formula; space group; system; method; density of states within about 0.4 eV of the Fermi level [states/eV per atom]
hexagonal YV6Sn6; P6/mmm; -; vdW-DF2; 0.670
Rh3Sn4; R-3m; Co substituting for Rh (next to 2 Rh and 6 Sn), 1 in 12; OFR2; 0.519
tetragonal Nb3Se2; I4/mmm; -; vdW-DF-C09; 0.518
rhombohedral Sc5N4; R-3m; -; AM05; 0.314